According to AM05, trigonal GaBAl2N4 in P3m1 has an electron effective mass m* of 0.39 m0.

According to r²SCAN, tetragonal Ca2ZrTiO6 in P4/mmm (remark: doubtful) has an electron effective mass m* of 0.72 m0.

At the GFN1-xTB (tight binding) level, a sheet of Zr4S5Se3 (remark: doubtful) shows an electron effective mass m* of 1.26 m0.

According to LDA, MgHfO3 in Cm (on the lattice of CdHfO3) has an electron effective mass m* of 0.41 m0.